First-principles data

At the r2SCAN meta-GGA level, Na4CaCl6 in Cmcm shows a calculated least direct gap of 5.72 eV.

According to HSE06 hybrid DFT, triclinic C11H13NO4 in P-1 has a calculated least direct gap of 4.03 eV and a calculated band gap with spin-orbit coupling of 3.89 eV.

At the HSE06 hybrid DFT level, triclinic Na4Cu(P3O9)2·4H2O in P-1 shows a calculated least direct gap of 4.80 eV.

At the HSE06 hybrid DFT level, alpha-quartz-type iron phosphate in P3121 shows a calculated least direct gap of 4.19 eV.

According to HSE06 hybrid DFT, orthorhombic TlAgUTe3 in Cmcm has a calculated least direct gap of 1.64 eV.

According to HSE06 hybrid DFT, monoclinic C7H7CaNO6 in C2/c has a calculated least direct gap of 5.05 eV and a calculated band gap with spin-orbit coupling of 5.03 eV.

At the HSE06 hybrid DFT level, rhombohedral lithium hexafluorotantalate in R-3 shows a calculated least direct gap of 8.71 eV, a calculated band gap with spin-orbit coupling of 8.53 eV and a calculated least direct gap with spin-orbit coupling of 8.59 eV.

At the HSE06 hybrid DFT level, monoclinic CdSnGeO5 in C2/c shows a calculated least direct gap of 3.50 eV, a calculated band gap with spin-orbit coupling of 3.48 eV and a calculated least direct gap with spin-orbit coupling of 3.50 eV.

According to HSE06 hybrid DFT, monoclinic Na3MoF7 in Cm has a calculated least direct gap of 3.86 eV.

According to HSE06 hybrid DFT, YbGe2VO7 in P1 has a calculated least direct gap of 2.52 eV.

According to HSE06 hybrid DFT, orthorhombic GaV2S4 in Imm2 has a calculated least direct gap of 0.86 eV.

At the HSE06 hybrid DFT level, monoclinic Cs3GeTe3 in C2/c shows a calculated least direct gap of 1.93 eV, a calculated band gap with spin-orbit coupling of 1.80 eV and a calculated least direct gap with spin-orbit coupling of 1.80 eV.